DFT results

Al4Te3S3 in Cm was studied in OFR2 (remark: doubtful: it includes the strain energy of another functional's geometry), where its energy of mixing from Al2S3 and Al2Te3 in the I41md structure equals -23.68 meV/atom.